[r²SCAN+D3(BJ)] CdSnO2 (space group P4mm), external pressure of 2 GPa: change in volume = -4.923 %
[DFT-PBEsol] TaVO5 (space group I4mm), external pressure of 6 GPa: change in volume = -4.011 %
[DFT-PBEsol] Sn2HfTiO6 (space group I4mm), external pressure of 8 GPa: change in volume = -5.525 %
[DFT (r2SCAN)] MgLaLuO4 (space group I4mm), external pressure of 6 GPa: change in volume = -3.534 %
[DFT-PBEsol] La2NiZnSb4 (space group P-4m2), external pressure of 8 GPa: change in volume = -8.537 %
[PBE+D3(BJ)] 1T-TaS2, external pressure of 4 GPa: change in volume = -6.407 %
[DFT-PBE] Ti2AlC MAX phase, external pressure of 9 GPa: change in volume = -5.632 %
[DFT-PBEsol] SrSc2PbO6 (space group P4/mmm), at 3 GPa: change in volume = -2.192 %
[DFT-PBEsol] AgLiSb2F12 (space group R-3m), external pressure of 7.5 GPa: change in volume = -13.64 %
[DFT (LDA)] beta-quartz GeO2 (space group P6222), external pressure of 9 GPa: change in volume = -10.84 %
[r²SCAN+D3(BJ)] GeGa2Te4 (space group R-3m), external pressure of 1.5 GPa: change in volume = -4.354 %
[PBE+D3(BJ)] Bi2Te (space group P4/nmm), external pressure of 1 GPa: change in volume = -2.157 %
[DFT (r2SCAN)] BVO4 (space group I-4), external pressure of 2 GPa (remark: doubtful): change in volume = -10.02 %
[DFT-PBE] LaScAl2O6 (space group P4/mmm), external pressure of 20 GPa: change in volume = -8.160 %
[DFT-PBEsol] NbSiC2 (space group P63mc), at 10 GPa: change in volume = -4.463 %
[DFT-PBE] AlN, external pressure of 3 GPa: change in volume = -1.498 %
[DFT-PBEsol] TaVSe5 (space group I4mm), external pressure of 4 GPa: change in volume = -9.623 %
[DFT-PBEsol] La2FeAlO6 (space group P4/mmm), external pressure of 4 GPa: change in volume = -1.854 %
[DFT (r2SCAN)] AgCu6In5 (space group P3m1), external pressure of 4 GPa: change in volume = -4.815 %
[DFT-PBE] Bi2O3 (space group P-3m1), at 1.5 GPa: change in volume = -1.287 %
[DFT (r2SCAN)] HfTa2C2Si (space group P-3m1), external pressure of 10 GPa: change in volume = -4.086 %
[DFT-PBEsol] Mg3Cd3Sb4 (space group P-42m), external pressure of 1.5 GPa: change in volume = -3.287 %
[DFT-PBEsol] RuCoNiSi6 (space group I4mm), external pressure of 1.5 GPa: change in volume = -0.815 %
[DFT-PBEsol] AuC6 (space group P6/mmm), at 6 GPa: change in volume = -11.65 %